DFT results

LaCuTeSe in P3m1, (01-12) surface / r2SCAN+rVV10 / surface formation energy: 0.50 J/m^2
HgCdSeS in R3m, No. 160, (11-20)-oriented surface / r2SCAN+rVV10 / surface formation energy: 0.41 J/m^2
PmCd2F7 in P-1, No. 2, (0001)-oriented surface / r2SCAN+rVV10 / surface formation energy: 0.73 J/m^2
orthorhombic Bi2SiO5 in Cmc21, No. 36, (010)-oriented surface / r2SCAN / surface formation energy: 0.69 J/m^2